Compound & Space group & System & Theory & Remark & Result & experiment \\
\hline
HfTaNbC3(11-20) surface & P3m1, #156 & film thickness 8.0 Å & r2SCAN meta-GGA & - & electronic density of states near the Fermi level (within about 0.2 eV) 0.328 states/eV per atom & - \\
ordered Sc0.75In0.25N(010) surface & C2/m, #12 & film thickness 8.1 Å & optB88-vdW & - & ionization energy 3.74 eV & - \\
MgZnSiO4 & C2/m, #12 & - & DFT (PBE) & - & heat of formation -2.34 eV/atom & - \\
Cd2ZnSTe2(010) surface & Cm, #8 & film thickness 6.6 Å & DFT-LDA & - & calculated Eg^dir 1.487 eV & - \\
HfZrTiN3 & P3m1, #156 & neutral N vacancy (next to 3 Ti and 3 Zr), 24-atom supercell, elemental reference states & DFT (PBEsol) & - & E_f 3.24 eV & - \\
rhombohedral antimony(11-20) surface & R-3m, #166 & film thickness 8.8 Å & DFT-LDA & - & calculated Eg 0.00 eV & bulk Sb (amorphous): band gap 0.1 eV \\
ZnTiAs2S8 & C2 & sheet, 1 layer & MACE-MPA-0+D3(BJ) (machine-learned potential) & - & heat of formation -0.37 eV/atom & - \\
MgCd2Se3 & P3m1 & Cl substituting for Se (site 2 of 6), 1 in 18 & DFT (PBE) & doubtful & total magnetization of the cell 0.394 Bohr magnetons; largest on-site spin moment 0.017 Bohr magnetons & - \\